Simulation summary

Within r²SCAN+rVV10, a free-standing (110) film of 6 cation layers cut from rutile (P42/mnm) TiO2 (2×1 cell, bare, doped with 1 La for Ti and 1 F for O per 38 Å² cell, dopants in the outermost cation layer) (remark: not checked against measurements) is found to have a site-averaged lanthanum effective coordination number of 4.3, an average bond length d_avg at the La site of 2.288 Å, a mean La Bader charge of 2.13 e, a ⟨N_cat⟩ of F of 2, an average bond length d_avg at the F site of 2.030 Å and a mean F Bader charge of -0.75 e.